Calculations on KAg2ScCl6 (R3) with r2SCAN yield an E_g (r2SCAN, no SOC) of 2.85 eV.
With r2SCAN, we obtain for Y2TaPt4Si3 (P-4m2) a mean Y Bader volume of 14.8 Å³, a mean Ta Bader volume of 14.4 Å³, a mean Pt Bader volume of 24.0 Å³ and a mean Si Bader volume of 13.0 Å³.